At the B2GP-PLYP-D3(BJ)//ωB97X-D3(BJ) level, the dissociation of BH₂(NH₂) into BH(NH₂) and H in the gas phase (remark: not checked against measurements) shows a bond dissociation energy at 0 K of 4.45 eV. At the LAK + Landauer transport level, the Σ3 (111)[1-10] symmetric tilt grain boundary in rock-salt TiN (remark: the same calculation in r2SCAN missed its lab check on pure metals' clean boundaries) shows a RA product of 0.552 fΩ m², a mean electron reflection probability of 42.2 % and a ballistic Landauer conductance per unit area of 0.7644 ×10¹⁵ S/m².